a free-standing (110) slab of monoclinic (P21/c) Hf0.5Zr0.5O2 with 8 cation layers (Hf and Zr in alternate planes, at -1.5% biaxial strain, bare) was studied in one-shot HSE06 on r2SCAN+rVV10 orbitals and geometries (remark: this method missed its lab check; the k-mesh can miss a band edge), where its IP (bulk VBM, higher-vacuum-level side) equals 7.01 eV and its IE from the bulk valence band edge (lower-E_vac face) equals 6.96 eV.
a free-standing (100) film of 6 cation layers cut from polar orthorhombic (Pca21) HfO2 (polar axis c, with 3 H2O taken up on each face per 25 Å² cell) was studied in r2SCAN+rVV10 (remark: the same calculation in HSE06 missed its lab check; some molecules are loosely bound and turn easily; sensitive to the arrangement of H; the k-mesh can miss a band edge), where its IP (bulk VBM, higher-vacuum-level side) equals 6.44 eV and its IE from the bulk valence band edge (lower-E_vac face) equals 6.40 eV.
Within one-shot HSE06 on r2SCAN+rVV10 orbitals and geometries, a free-standing (011) slab of monoclinic (P21/c) ZrO2 with 8 cation layers (with 1 × (O added as a peroxide) on each face per 38 Å² cell) (remark: this method missed its lab check; the k-mesh can miss a band edge) is found to have an average bulk-referenced IP of the two surfaces of 7.99 eV.
an unsupported MgO(110) film (NaCl structure, Fm-3m, 10 cation layers) (2×2 cell, with 1 H2O taken up on each face per 50 Å² cell) was studied in one-shot HSE06 on r2SCAN+rVV10 orbitals and geometries (remark: not checked against measurements; sensitive to the arrangement of H; the k-mesh can miss a band edge), where its ionisation energy (mean of both faces) equals 5.75 eV, its electron affinity E_vac − EC (avg. of both sides) equals 1.69 eV and its calculated electronic band gap (counting any surface states) equals 4.06 eV.
a wurtzite ZnO (11-20) slab model (space group P63mc, 10 cation layers, no substrate) (with 4 H2O taken up on each face per 29 Å² cell) was studied in r2SCAN+rVV10 (remark: not checked against measurements; some molecules are loosely bound and turn easily; sensitive to the arrangement of H; the k-mesh can miss a band edge), where its ionisation energy (mean of both faces) equals 6.44 eV, its electron affinity E_vac − EC (avg. of both sides) equals 4.84 eV and its calculated electronic band gap (counting any surface states) equals 1.60 eV.
a freestanding (110)-oriented rutile SnO2 (P42/mnm) film 4 cation layers thick (2×1 cell, with 1 NH3 taken up on each face per 43 Å² cell) was studied in one-shot HSE06 on r2SCAN+rVV10 orbitals and geometries (remark: not checked against measurements; sensitive to the arrangement of H; the k-mesh can miss a band edge), where its ionisation energy (mean of both faces) equals 6.86 eV.